| crystal | symmetry | case | functional | E_vac − EF [eV] |
|---|---|---|---|---|
| HfSi (hafnium monosilicide) | #194 | (10-10) facet, film 6.4 angstroms in thickness | GGA-PBEsol | 4.50 |